Computed values

compound  symmetry  system  method  result
SnSi3  P3m1  -  GFN1-xTB (tight binding)  cell volume per atom 24.1 Å³ per atom
ZnCu4  I4/m  (110) surface, 8.2-Å-thick slab  GGA-PBE  mean NN distance 2.504 Å; slab thickness d between the centres of the outermost atoms 7.093 Å; shortest interatomic distance d_min 2.465 Å